| Crystal | Space group | Theory | G_VRH [GPa] | Young's modulus (Voigt–Reuss–Hill average) [GPa] | C11 [GPa] | C12 [GPa] | C13 [GPa] | C33 [GPa] |
|---|---|---|---|---|---|---|---|---|
| tetragonal In6Pd4Sr | I-42m | PET-OMat-S (machine-learned potential) | 28.49 | 75.45 | 115.1 | 43.11 | 50.50 | 127.3 |